DFT results

Formula & Symmetry & Case & Theory & Remark & Result \\
\hline
Mg3Au4Sn & Im-3m & - & DFT-LDA & doubtful: it includes the strain energy of another functional's geometry & ΔEf -0.46 eV/atom \\
Ag1 Br5 Li4 & R3m, No. 160 & - & DFT (r2SCAN) & - & density ρ 3.407 g/cm³; average nearest-neighbor distance ⟨dNN⟩ 2.542 Å; cell length a 4.181 Å; unit-cell parameter c 51.69 Å; mean bond length between the Ag site and its 4 nearest neighbours 2.688 Å \\
Gd3 O1 Zr1 & P-4m2, No. 115 & -3% uniaxial strain along [001] & DFT (PBEsol) & - & mean transverse strain ε_trans 1.059 % \\
Au1 Ru1 & P4/nmm, No. 129 & on the lattice of NiAu & DFT (r2SCAN) & - & D(E) averaged from about 0.2 eV below to about 0.2 eV above EF 0.885 states/eV per atom; average Fermi velocity 3.845 10⁵ m/s \\
Al1 Zn2 Zr1 & P4/mmm, No. 123 & - & DFT (PBEsol) & without LO-TO splitting & top zone-centre optical mode 253 cm⁻¹ \\
Al1 O6 Sc3 & P-3m1, No. 164 & - & DFT-LDA & doubtful: it includes the strain energy of another functional's geometry & ΔEf -3.51 eV/atom \\
Bi1 Ce1 Pd1 & P6_3/mmc, No. 194 & - & PBEsol+SOC & - & D(E) averaged from about 0.2 eV below to about 0.2 eV above EF 2.598 states/eV per atom; maximum site-projected spin moment 0.823 μ_B; highest atom-resolved orbital moment mL in absolute value 0.631 μ_B \\
B1 Dy1 Pt1 Rh2 & P4/mmm, No. 123 & - & PET-OMat-S (machine-learned potential) & - & ΔEf -0.86 eV/atom \\
GeSi3 & Cc & +3% uniaxial strain along [100] & PET-OMat-S (machine-learned potential) & - & E_strain 6.643 meV/atom; uniaxial stress (tension positive) 3.424 GPa \\
Al1 C1 Co2 Fe1 & P4/mmm, No. 123 & +1% biaxial strain in the (100) plane & hybrid DFT (HSE06) & - & D(E) averaged from about 0.2 eV below to about 0.2 eV above EF 0.076 states/eV per atom; near-EF spin polarization 47.93 %; maximum site-projected spin moment 2.619 μ_B \\
Mg1 O1 Sr1 Te1 & P6_3mc, No. 186 & - & DFT (PBEsol) & - & effective mass of electrons 0.27 mₑ \\
hexagonal Al4SiC4 & - & +1.5% uniaxial strain along [11-20] & DFT (PBEsol) & - & minimum optical phonon frequency ω_min at the Γ point (imaginary modes negative) 80.38 cm⁻¹; mean high-frequency relative permittivity 7.984; direction-averaged n(0) 2.825 \\
C1 Li1 & Immm, No. 71 & - & hybrid DFT (HSE06) & - & calculated bandgap 4.76 eV \\
Cu1 Pd7 & Fm-3m, No. 225 & - & hybrid DFT (HSE06) & - & ΔEf -0.06 eV/atom \\
Cd1 Pb3 Se1 Te3 & Amm2, No. 38 & - & DFT-LDA & - & Voigt–Reuss–Hill shear modulus 18.16 GPa; isotropic Young's modulus in the Voigt–Reuss–Hill (VRH) scheme 46.22 GPa; isotropic Poisson ratio (VRH) 0.273; polycrystalline longitudinal sound velocity 2.662 km s⁻¹; polycrystalline shear wave velocity 1.488 km s⁻¹; Debye temperature from elastic constants 158.3 K \\
cesium zirconium chloride & P-3m1, No. 164 & +1.5% uniaxial strain along [1-100], other dimensions held & hybrid DFT (HSE06) & - & minimum optical phonon frequency ω_min at the Γ point (imaginary modes negative) 33.90 cm⁻¹ \\
Ga1 Ni4 Y1 & Cmmm, No. 65 & - & optB88-vdW & - & D(E) averaged from about 0.2 eV below to about 0.2 eV above EF 0.556 states/eV per atom \\
YZnSi & I41md & - & rVV10 & - & D(E) averaged from about 0.2 eV below to about 0.2 eV above EF 0.431 states/eV per atom \\
Ni1 Y1 Zr2 & P4mm, No. 99 & - & HISS+SOC & - & calculated bandgap 0.00 eV \\
Al2 Ge3 Hf4 Si1 & Cm, No. 8 & - & DFT (r2SCAN) & - & D(E) averaged from about 0.4 eV below to about 0.4 eV above EF 0.371 states/eV per atom; ω_max(Γ) of the simulation cell 407.1 cm⁻¹; ΔH_mix relative to Hf2AlSi2 (Immm) and Hf2AlGe2 (Immm) 4.024 meV/atom \\
Al1 O6 Pb1 Sr1 Ta1 & F-43m, No. 216 & - & SevenNet-l3i5 (machine-learned potential) & - & ΔEf -2.64 eV/atom \\
CsRb3H4Po4 & Imm2 & - & TASK & - & D(E) averaged from about 0.4 eV below to about 0.4 eV above EF 0.433 states/eV per atom \\
Al4 Ga3 In1 P8 & R3m, No. 160 & - & hybrid DFT (HSE06) & - & calculated bandgap 1.86 eV \\
Cu2CdSiSeTe3 & Cm & - & DFT (r2SCAN) & - & hole effective mass (harmonic mean over directions) 0.216 mₑ \\
F1 S3 Sb1 Se2 & P1, No. 1 & on the lattice of AsSe2S3F & HISS & - & calculated minimum direct band gap 1.909 eV \\
Bi1 In2 Sb1 Te6 & Cm, No. 8 & - & rVV10 & - & D(E) averaged from about 0.2 eV below to about 0.2 eV above EF 0.179 states/eV per atom \\
InBiCl6 & P312 & - & vdW-DF-cx & - & C13 2.49 GPa; C33 13.47 GPa; C44 3.11 GPa; isotropic Poisson ratio (VRH) 0.303 \\
In7P4Sb3 & R3m & - & DFT (PBEsol) & - & V/N 29.2 Å³ per atom \\
Mg1 Se3 Te1 Zn3 & Amm2, No. 38 & +1.5% biaxial strain in the (001) plane & DFT (r2SCAN) & - & V/N 25.4 Å³ per atom \\
Cd1 Hg5 S4 Te2 & P3m1, No. 156 & - & Stillinger-Weber (force field) & - & C44 18.72 GPa; isotropic Poisson ratio (VRH) 0.343; polycrystalline longitudinal sound velocity 3.274 km s⁻¹; polycrystalline shear wave velocity 1.601 km s⁻¹; Debye temperature from elastic constants 177.3 K \\
YPd5Ga & P4/mmm & - & DFT (r2SCAN) & - & calculated bandgap 0.00 eV \\
LiAgGa2Te4 & I-4 & +3.6% uniaxial strain along [110], other dimensions held & PBEsol+D3(BJ) & - & calculated bandgap 0.89 eV \\